formula & symmetry & method & net magnetic moment μ [μ_B/atom] \\
\hline
Al2 Sr1 Zn2 & I4/mmm, tetragonal & DFT (r2SCAN) & 0.00 \\
Au2 Mg1 Zr1 & Fm-3m, cubic & DFT (PBEsol) & 0.00 \\
Bi2 Te3 & R-3m, rhombohedral & PBE+D3 & 0.00 \\
HgGaCl4 & P-1 & r²SCAN+D4 & 0.00 \\
Zn$_2$SiO$_4$-I & - & r²SCAN+rVV10 & 0.00 \\
B2 Cd2 O5 & P-1, triclinic & r²SCAN+rVV10 & 0.00 \\
Al2 Lu1 & P6/mmm, hexagonal & r²SCAN+rVV10 & 0.00 \\
Ba2AuTl & Fm-3m & DFT (r2SCAN) & 0.00 \\
β-BiI & C2/m, monoclinic & rev-vdW-DF2 & 0.00 \\
Be1 Ir2 Lu1 Si1 & I4mm, tetragonal & DFT (r2SCAN) & 0.00 \\
Ba2 O8 P2 Pb1 & R-3m, rhombohedral & DFT (r2SCAN) & 0.00 \\
Li3 Na5 O4 & P-42m, tetragonal & vdW-DF3-opt2 & 0.00 \\